compound  case  theory  remark  result
gaseous GaMe2(OPh)  name: dimethyl(phenoxo)gallium  ωB97X-D3(BJ)  -  zero point energy (ZPE) 4.560 eV
gaseous Hf(OEt)3⁻  singlet, anion of: triethoxohafnium  ωB97X-D3(BJ)  -  zero point energy (ZPE) 5.674 eV
gaseous Nb(NtBu)H2⁻  triplet, anion of: (tert-butylimido)dihydridoniobium  ωB97X-D3(BJ)  -  zero point energy (ZPE) 3.667 eV
gaseous P(OMe)⁻  doublet, anion of: methoxophosphorus  ωB97X-D3(BJ)  -  zero point energy (ZPE) 1.121 eV; minimum harmonic frequency ω_min 122 1/cm; ω_max (harmonic) 3036 1/cm
gaseous Al(vinyl)Cl  name: chloro(vinyl)aluminium  ωB97X-D3(BJ)  -  zero point energy (ZPE) 1.183 eV; minimum harmonic frequency ω_min 99 1/cm; ω_max (harmonic) 3211 1/cm
gaseous SiH3(NHtBu)⁺  doublet, cation of: (tert-butylamino)silane  ωB97X-D3(BJ)  -  zero point energy (ZPE) 4.454 eV
gaseous GeF(dmamp)⁻  doublet, rearranged, anion of: (1-dimethylamino-2-methyl-2-propoxo)fluorogermanium  ωB97X-D3(BJ)  the ion is at best metastable  zero point energy (ZPE) 5.476 eV
gaseous W(C2H4)(CO)4⁺  doublet, cation of: tetracarbonyl(ethylene)tungsten  ωB97X-D3(BJ)  -  zero point energy (ZPE) 2.363 eV
gaseous PdS⁺  quartet, cation of: palladium monosulfide  ωB97X-D3(BJ)  -  zero point energy (ZPE) 0.023 eV; harmonic frequency 370 1/cm
gaseous SO2I2  name: diiododioxosulfur  ωB97X-D3(BJ)  -  zero point energy (ZPE) 0.298 eV; minimum harmonic frequency ω_min 93 1/cm; ω_max (harmonic) 1443 1/cm
gaseous SiOBr⁻  singlet, anion of: bromooxosilicon  ωB97X-D3(BJ)  -  zero point energy (ZPE) 0.102 eV
gaseous AlH(NH2)2⁺  doublet, cation of: diamidohydridoaluminium  ωB97X-D3(BJ)  -  zero point energy (ZPE) 1.557 eV; minimum harmonic frequency ω_min 150 1/cm; ω_max (harmonic) 3663 1/cm
gaseous Se(iPr)Cl⁻  doublet, anion of: chloro(isopropyl)selenium  ωB97X-D3(BJ)  -  zero point energy (ZPE) 2.582 eV
gaseous TeO2(OH)⁺  singlet, rearranged, cation of: hydroxodioxotellurium  ωB97X-D3(BJ)  -  zero point energy (ZPE) 0.528 eV; minimum harmonic frequency ω_min 233 1/cm; ω_max (harmonic) 3730 1/cm
gaseous VCl3(OEt)⁺  singlet, cation of: trichloro(ethoxo)vanadium  ωB97X-D3(BJ)  -  zero point energy (ZPE) 2.069 eV
gaseous ZrF4(thf)  name: tetrafluoro(tetrahydrofuran)zirconium  ωB97X-D3(BJ)  -  zero point energy (ZPE) 3.489 eV
gaseous InMe(PH3)⁻  doublet, anion of: methyl(phosphine)indium  ωB97X-D3(BJ)  more diffuse functions might bind the anion more  zero point energy (ZPE) 1.614 eV
gaseous YCl2(OEt)⁺  doublet, cation of: dichloro(ethoxo)yttrium  ωB97X-D3(BJ)  -  zero point energy (ZPE) 1.864 eV
gaseous SnCp⁺  singlet, cation of: (cyclopentadienyl)tin  ωB97X-D3(BJ)  -  zero point energy (ZPE) 2.307 eV
gaseous PtH2  name: platinum dihydride  ωB97X-D3(BJ)  -  zero point energy (ZPE) 0.356 eV
gaseous ScCl3  name: scandium trichloride  ωB97X-D3(BJ)  -  zero point energy (ZPE) 0.100 eV
gaseous AlMe(OMe)  name: methoxo(methyl)aluminium  ωB97X-D3(BJ)  -  zero point energy (ZPE) 2.102 eV
gaseous SiH2(OSiMe3)  name: dihydrido(trimethylsiloxo)silicon  ωB97X-D3(BJ)  -  zero point energy (ZPE) 3.593 eV
gaseous RhBr4⁻  triplet, anion of: rhodium tetrabromide  ωB97X-D3(BJ)  a ground state's spin is unsure  zero point energy (ZPE) 0.087 eV; minimum harmonic frequency ω_min 36 1/cm; ω_max (harmonic) 292 1/cm
gaseous IrMe(CO)4⁻  doublet, anion of: tetracarbonyl(methyl)iridium  ωB97X-D3(BJ)  -  zero point energy (ZPE) 1.828 eV
gaseous MgO⁻  doublet, anion of: magnesium monoxide  ωB97X-D3(BJ)  -  zero point energy (ZPE) 0.045 eV; harmonic frequency 719 1/cm
gaseous FeOCl⁺  quintet, cation of: chlorooxoiron  ωB97X-D3(BJ)  -  zero point energy (ZPE) 0.107 eV
gaseous AlCl3(NCMe)  name: (acetonitrile)trichloroaluminium  ωB97X-D3(BJ)  -  zero point energy (ZPE) 1.434 eV
gaseous RhOCl⁻  quartet, anion of: chlorooxorhodium  ωB97X-D3(BJ)  -  zero point energy (ZPE) 0.086 eV
gaseous ZnF2⁻  doublet, anion of: zinc difluoride  ωB97X-D3(BJ)  -  zero point energy (ZPE) 0.068 eV
gaseous Au(PF3)⁺  singlet, cation of: (trifluorophosphine)gold  ωB97X-D3(BJ)  -  zero point energy (ZPE) 0.304 eV; minimum harmonic frequency ω_min 176 1/cm; ω_max (harmonic) 1044 1/cm
gaseous InMe3  name: trimethylindium (TMIn)  ωB97X-D3(BJ)  -  zero point energy (ZPE) 2.881 eV